Computed values

Compound & Space group & Functional & Shear modulus G [GPa] & Young modulus [GPa] \\
\hline
CaIn2Te4 & P4/nbm & r²SCAN+rVV10 & 14 & 36 \\